Task: estimate the Boltzmann equation in r2SCAN, with Lu's mass set to 87.6 result for Lu2O2(O2) (C2/m) (temperature: 300, mass of: Lu, mass: 87.6).
Answer: share of κ_lat due to interband phonon tunnelling at 300 K (r2SCAN, Boltzmann equation, mass substitution on one element) 0.74 %, four-phonon scattering fraction for heat-carrying modes at 300 K from the Boltzmann transport equation with r2SCAN and an altered atomic mass for one element 2.7 %, phonon MFP at 50% κL accumulation at 300 K from the r2SCAN BTE with the atomic mass of one element modified 57.6 nm, r2SCAN phonon thermal conductivity in the a direction at 300 K from Boltzmann transport theory with one element's mass artificially altered 24.29 W m-1 K-1, r2SCAN lattice thermal conductivity κ_lat in the b direction at 300 K from the Boltzmann transport equation with one element's mass altered 23.17 W m-1 K-1 and r²SCAN Boltzmann transport lattice thermal conductivity κ_lat along c at 300 K with an artificial mass for one element 19.59 W m-1 K-1

Task: estimate the Boltzmann equation in r2SCAN, with Ru's mass set to 90 result for orthorhombic RuSi2 (Cmce) (temperature: 300, mass of: Ru, mass: 90.0).
Answer: share of κ_lat due to interband phonon tunnelling at 300 K (r2SCAN, Boltzmann equation, mass substitution on one element) 2.33 %, four-phonon scattering fraction for heat-carrying modes at 300 K from the Boltzmann transport equation with r2SCAN and an altered atomic mass for one element 1.9 %, phonon MFP at 50% κL accumulation at 300 K from the r2SCAN BTE with the atomic mass of one element modified 62.9 nm, r2SCAN phonon thermal conductivity in the a direction at 300 K from Boltzmann transport theory with one element's mass artificially altered 22.26 W m-1 K-1, r2SCAN lattice thermal conductivity κ_lat in the b direction at 300 K from the Boltzmann transport equation with one element's mass altered 20.71 W m-1 K-1 and r²SCAN Boltzmann transport lattice thermal conductivity κ_lat along c at 300 K with an artificial mass for one element 20.06 W m-1 K-1

Task: estimate the Boltzmann equation in r2SCAN+rVV10, with As's mass set to 121.8 result for cubic Al4SbAs3 (P-43m) (temperature: 300, mass of: As, mass: 121.8).
Answer: share of κ_lat due to interband phonon tunnelling at 300 K (r2SCAN, Boltzmann equation, mass substitution on one element) 1.00 %, four-phonon scattering fraction for heat-carrying modes at 300 K from the Boltzmann transport equation with r2SCAN and an altered atomic mass for one element 26.0 %, phonon MFP at 50% κL accumulation at 300 K from the r2SCAN BTE with the atomic mass of one element modified 217.5 nm, r2SCAN phonon thermal conductivity in the a direction at 300 K from Boltzmann transport theory with one element's mass artificially altered 61.58 W m-1 K-1, r2SCAN lattice thermal conductivity κ_lat in the b direction at 300 K from the Boltzmann transport equation with one element's mass altered 61.58 W m-1 K-1 and r²SCAN Boltzmann transport lattice thermal conductivity κ_lat along c at 300 K with an artificial mass for one element 61.58 W m-1 K-1

Q: What does Boltzmann equation in r2SCAN, with Ag's mass set to 35 give for tetragonal Ag2InGaTe4 (I-4) (temperature: 300, mass of: Ag, mass: 35.0)?
A: The share of κ_lat due to interband phonon tunnelling at 300 K (r2SCAN, Boltzmann equation, mass substitution on one element) is 2.40 %, the four-phonon scattering fraction for heat-carrying modes at 300 K from the Boltzmann transport equation with r2SCAN and an altered atomic mass for one element is 30.1 %, the phonon MFP at 50% κL accumulation at 300 K from the r2SCAN BTE with the atomic mass of one element modified is 70.6 nm, the r2SCAN phonon thermal conductivity in the a direction at 300 K from Boltzmann transport theory with one element's mass artificially altered is 2.98 W m-1 K-1, the r2SCAN lattice thermal conductivity κ_lat in the b direction at 300 K from the Boltzmann transport equation with one element's mass altered is 2.98 W m-1 K-1 and the r²SCAN Boltzmann transport lattice thermal conductivity κ_lat along c at 300 K with an artificial mass for one element is 2.74 W m-1 K-1.

Task: estimate the Boltzmann equation in r2SCAN, with Pt's mass set to 58.7 result for ThPtSn (F-43m) (temperature: 300, mass of: Pt, mass: 58.7).
Answer: share of κ_lat due to interband phonon tunnelling at 300 K (r2SCAN, Boltzmann equation, mass substitution on one element) 1.13 %, four-phonon scattering fraction for heat-carrying modes at 300 K from the Boltzmann transport equation with r2SCAN and an altered atomic mass for one element 7.0 %, phonon MFP at 50% κL accumulation at 300 K from the r2SCAN BTE with the atomic mass of one element modified 50.0 nm, r2SCAN phonon thermal conductivity in the a direction at 300 K from Boltzmann transport theory with one element's mass artificially altered 5.47 W m-1 K-1, r2SCAN lattice thermal conductivity κ_lat in the b direction at 300 K from the Boltzmann transport equation with one element's mass altered 5.47 W m-1 K-1 and r²SCAN Boltzmann transport lattice thermal conductivity κ_lat along c at 300 K with an artificial mass for one element 5.47 W m-1 K-1

Task: estimate the Boltzmann equation in r2SCAN, with La's mass set to 175 result for lanthanum stannate pyrochlore (temperature: 300, mass of: La, mass: 175.0).
Answer: share of κ_lat due to interband phonon tunnelling at 300 K (r2SCAN, Boltzmann equation, mass substitution on one element) 6.06 %, four-phonon scattering fraction for heat-carrying modes at 300 K from the Boltzmann transport equation with r2SCAN and an altered atomic mass for one element 6.5 %, phonon MFP at 50% κL accumulation at 300 K from the r2SCAN BTE with the atomic mass of one element modified 108.8 nm, r2SCAN phonon thermal conductivity in the a direction at 300 K from Boltzmann transport theory with one element's mass artificially altered 6.94 W m-1 K-1, r2SCAN lattice thermal conductivity κ_lat in the b direction at 300 K from the Boltzmann transport equation with one element's mass altered 6.94 W m-1 K-1 and r²SCAN Boltzmann transport lattice thermal conductivity κ_lat along c at 300 K with an artificial mass for one element 6.94 W m-1 K-1

Task: estimate the Boltzmann equation in r2SCAN, with Sr's mass set to 24.3 result for monoclinic SrTi(PO4)2 (C2/c) (temperature: 300, grain: 20, mass of: Sr, mass: 24.3).
Answer: share of κ_lat due to interband phonon tunnelling at 300 K (r2SCAN, Boltzmann equation, mass substitution on one element) 14.59 %, four-phonon scattering fraction for heat-carrying modes at 300 K from the Boltzmann transport equation with r2SCAN and an altered atomic mass for one element 11.3 %, phonon MFP at 50% κL accumulation at 300 K from the r2SCAN BTE with the atomic mass of one element modified 16.1 nm, r2SCAN phonon thermal conductivity in the a direction at 300 K from Boltzmann transport theory with one element's mass artificially altered 2.26 W m-1 K-1, r2SCAN lattice thermal conductivity κ_lat in the b direction at 300 K from the Boltzmann transport equation with one element's mass altered 5.00 W m-1 K-1 and r²SCAN Boltzmann transport lattice thermal conductivity κ_lat along c at 300 K with an artificial mass for one element 3.33 W m-1 K-1

Task: estimate the Boltzmann equation in r2SCAN, with Be's mass set to 40 result for MgBe2Se3 (Cmc21) (temperature: 300, grain: 20, mass of: Be, mass: 40.0).
Answer: share of κ_lat due to interband phonon tunnelling at 300 K (r2SCAN, Boltzmann equation, mass substitution on one element) 0.84 %, four-phonon scattering fraction for heat-carrying modes at 300 K from the Boltzmann transport equation with r2SCAN and an altered atomic mass for one element 7.1 %, phonon MFP at 50% κL accumulation at 300 K from the r2SCAN BTE with the atomic mass of one element modified 102.5 nm, r2SCAN phonon thermal conductivity in the a direction at 300 K from Boltzmann transport theory with one element's mass artificially altered 14.28 W m-1 K-1, r2SCAN lattice thermal conductivity κ_lat in the b direction at 300 K from the Boltzmann transport equation with one element's mass altered 16.28 W m-1 K-1 and r²SCAN Boltzmann transport lattice thermal conductivity κ_lat along c at 300 K with an artificial mass for one element 16.38 W m-1 K-1

Q: What does Boltzmann equation in r2SCAN, with Te's mass set to 32.1 give for tetragonal Cu2MgSiTe4 (I-42m) (temperature: 300, mass of: Te, mass: 32.1)?
A: The share of κ_lat due to interband phonon tunnelling at 300 K (r2SCAN, Boltzmann equation, mass substitution on one element) is 2.04 %, the four-phonon scattering fraction for heat-carrying modes at 300 K from the Boltzmann transport equation with r2SCAN and an altered atomic mass for one element is 15.6 %, the phonon MFP at 50% κL accumulation at 300 K from the r2SCAN BTE with the atomic mass of one element modified is 171.1 nm, the r2SCAN phonon thermal conductivity in the a direction at 300 K from Boltzmann transport theory with one element's mass artificially altered is 6.53 W m-1 K-1, the r2SCAN lattice thermal conductivity κ_lat in the b direction at 300 K from the Boltzmann transport equation with one element's mass altered is 6.53 W m-1 K-1 and the r²SCAN Boltzmann transport lattice thermal conductivity κ_lat along c at 300 K with an artificial mass for one element is 5.28 W m-1 K-1.

Q: What does Boltzmann equation in r2SCAN+rVV10, with Hg's mass set to 112.4 give for HgCd4Ga2Se8 (I-4m2) (temperature: 300, mass of: Hg, mass: 112.4)?
A: The share of κ_lat due to interband phonon tunnelling at 300 K (r2SCAN, Boltzmann equation, mass substitution on one element) is 6.07 %, the four-phonon scattering fraction for heat-carrying modes at 300 K from the Boltzmann transport equation with r2SCAN and an altered atomic mass for one element is 21.5 %, the phonon MFP at 50% κL accumulation at 300 K from the r2SCAN BTE with the atomic mass of one element modified is 61.4 nm, the r2SCAN phonon thermal conductivity in the a direction at 300 K from Boltzmann transport theory with one element's mass artificially altered is 1.93 W m-1 K-1, the r2SCAN lattice thermal conductivity κ_lat in the b direction at 300 K from the Boltzmann transport equation with one element's mass altered is 1.93 W m-1 K-1 and the r²SCAN Boltzmann transport lattice thermal conductivity κ_lat along c at 300 K with an artificial mass for one element is 2.41 W m-1 K-1.

Task: estimate the Boltzmann equation in r2SCAN, with O's mass set to 64 result for monoclinic Ba2UO5 (C2/c) (temperature: 300, mass of: O, mass: 64.0).
Answer: share of κ_lat due to interband phonon tunnelling at 300 K (r2SCAN, Boltzmann equation, mass substitution on one element) 12.18 %, four-phonon scattering fraction for heat-carrying modes at 300 K from the Boltzmann transport equation with r2SCAN and an altered atomic mass for one element 6.9 %, phonon MFP at 50% κL accumulation at 300 K from the r2SCAN BTE with the atomic mass of one element modified 15.1 nm, r2SCAN phonon thermal conductivity in the a direction at 300 K from Boltzmann transport theory with one element's mass artificially altered 2.08 W m-1 K-1, r2SCAN lattice thermal conductivity κ_lat in the b direction at 300 K from the Boltzmann transport equation with one element's mass altered 2.22 W m-1 K-1 and r²SCAN Boltzmann transport lattice thermal conductivity κ_lat along c at 300 K with an artificial mass for one element 2.61 W m-1 K-1

Task: estimate the Boltzmann equation in r2SCAN, with Cd's mass set to 65.4 result for defect chalcopyrite CdGa2Te4 (I-4) (temperature: 300, grain: 20, mass of: Cd, mass: 65.4).
Answer: share of κ_lat due to interband phonon tunnelling at 300 K (r2SCAN, Boltzmann equation, mass substitution on one element) 1.09 %, four-phonon scattering fraction for heat-carrying modes at 300 K from the Boltzmann transport equation with r2SCAN and an altered atomic mass for one element 9.0 %, phonon MFP at 50% κL accumulation at 300 K from the r2SCAN BTE with the atomic mass of one element modified 96.6 nm, r2SCAN phonon thermal conductivity in the a direction at 300 K from Boltzmann transport theory with one element's mass artificially altered 3.77 W m-1 K-1, r2SCAN lattice thermal conductivity κ_lat in the b direction at 300 K from the Boltzmann transport equation with one element's mass altered 3.77 W m-1 K-1 and r²SCAN Boltzmann transport lattice thermal conductivity κ_lat along c at 300 K with an artificial mass for one element 4.81 W m-1 K-1